First-principles data

[PBEsol] BiSbTe3, sheet, +2.4% biaxial strain in its plane: ionization energy = 5.27 eV
[LDA] Cu3Ag3Sb2 (Pmm2): electronic DOS in a window of about ±0.2 eV centered on the Fermi energy = 0.285 states/eV per atom